Computed values

monoclinic Sc<sub>5</sub>GaN<sub>6</sub> (space group C2/m, #12); SevenNet-0+D3(BJ) (machine-learned potential); min. optical phonon freq. at Γ (imag. as negative): 130.8 cm^-1
SnTe2O6 (space group Pa-3); MACE-MPA-0 (machine-learned potential); min. optical phonon freq. at Γ (imag. as negative): -32.76 cm^-1
trigonal ordered In<sub>0.5</sub>Al<sub>0.5</sub>Sb (space group P3m1, #156), uniaxial strain ε = +0.75% along [11-20]; r2SCAN; min. optical phonon freq. at Γ (imag. as negative): 39.77 cm^-1
wurtzite ZnTe (space group P63mc), +0.8% biaxial strain in the (0001) plane; PBE; min. optical phonon freq. at Γ (imag. as negative): 39.33 cm^-1
tetragonal FeCo<sub>2</sub>Ni (space group P4mm, #99); EAM (force field); min. optical phonon freq. at Γ (imag. as negative): 148.1 cm^-1
MgCdCl4, sheet; LDA (remark: doubtful); min. optical phonon freq. at Γ (imag. as negative): 77.77 cm^-1
CdF<sub>2</sub> (cadmium fluoride), two-dimensional (2D) nanosheet; PBEsol; min. optical phonon freq. at Γ (imag. as negative): 260.9 cm^-1
tetragonal TaRu<sub>2</sub>Al (space group P4/mmm, #123); PET-OMat-S (machine-learned potential); min. optical phonon freq. at Γ (imag. as negative): 126.7 cm^-1
MgCdZn2S4 (space group P3m1); SevenNet-0 (machine-learned potential); min. optical phonon freq. at Γ (imag. as negative): 45.78 cm^-1
tetragonal ordered Hf<sub>0.5</sub>Zr<sub>0.5</sub>Se<sub>2</sub> (space group P-4m2, #115); PBEsol; min. optical phonon freq. at Γ (imag. as negative): -48.17 cm^-1
cubic KAgSiF<sub>6</sub> (space group F-43m, #216); PBE; min. optical phonon freq. at Γ (imag. as negative): -38.65 cm^-1; average electronic part of the relative permittivity: 2.030; long-wavelength index of refraction (isotropic average): 1.425; double refraction (n<sub>e</sub> − n<sub>o</sub>): 0.000
rhombohedral Li<sub>2</sub>SnMoO<sub>6</sub> (space group R-3, #148); SevenNet-0 (machine-learned potential); min. optical phonon freq. at Γ (imag. as negative): 68.20 cm^-1
orthorhombic TaWN<sub>2</sub> (space group Pmm2, #25), +3% biaxial strain parallel to (010); r2SCAN; min. optical phonon freq. at Γ (imag. as negative): 105.4 cm^-1
cubic CsLiCrO<sub>4</sub> (cesium lithium chromate) (space group F-43m, #216); r2SCAN; min. optical phonon freq. at Γ (imag. as negative): -37.65 cm^-1
rhombohedral InAlO<sub>3</sub> (space group R3m, #160), same cell size and shape as GaAlO<sub>3</sub>; PBE+D3(BJ); min. optical phonon freq. at Γ (imag. as negative): 62.17 cm^-1
cuprite cuprous oxide, uniaxial strain ε = -0.75% along [001]; LDA+U; min. optical phonon freq. at Γ (imag. as negative): 68.07 cm^-1
orthorhombic ordered Ge<sub>0.5</sub>Sn<sub>0.5</sub>O<sub>2</sub> (space group Cmmm, #65), uniaxial strain ε = +1.5% along [010]; rigid-ion Morse (force field); min. optical phonon freq. at Γ (imag. as negative): 158.1 cm^-1
Na4TiP2O9 (space group Cmme), +2% uniaxial strain along [001], other dimensions held; PBEsol; min. optical phonon freq. at Γ (imag. as negative): -107.0 cm^-1
orthorhombic K<sub>2</sub>PtSeS (space group Pmmm, #47), -0.8% biaxial strain parallel to (001); LDA; min. optical phonon freq. at Γ (imag. as negative): 38.08 cm^-1
rhombohedral ordered Ga<sub>0.5</sub>Al<sub>0.5</sub>As<sub>0.5</sub>Sb<sub>0.5</sub> (space group R3m, #160); PBE; min. optical phonon freq. at Γ (imag. as negative): 55.90 cm^-1
GaAlSb2 (space group C2/m); PBE; min. optical phonon freq. at Γ (imag. as negative): 35.08 cm^-1
tetragonal ordered Sn<sub>0.5</sub>Ge<sub>0.5</sub>S<sub>2</sub> (space group P-42<sub>1</sub>m, #113); PBEsol; min. optical phonon freq. at Γ (imag. as negative): -129.6 cm^-1
monoclinic Ta<sub>5</sub>WC<sub>6</sub> (space group C2/m, #12); PET-OMat-S (machine-learned potential); min. optical phonon freq. at Γ (imag. as negative): -72.08 cm^-1
SnO (space group Pmn21), +5.4% shear strain between [001] and [100]; PBE+D3(BJ); min. optical phonon freq. at Γ (imag. as negative): 95.65 cm^-1; average electronic part of the relative permittivity: 7.498